Task: estimate the r²SCAN+rVV10 result for a single W adatom on Cu(100) with Ga in a quarter of its top layer (remark: functionals disagree on its spin; the added element's arrangement is assumed).
Answer: distance to the closest Cu atom at the transition state for the easiest surface hop 2.40 angstrom, height above the topmost atom of the clean surface at the saddle point of the lowest-barrier hop 1.84 angstrom, Bader charge in the transition state (TS) of the easiest hop 0.19 e and adatom spin moment magnitude (Hirshfeld) at the lowest-barrier hopping saddle point 3.78 μ_B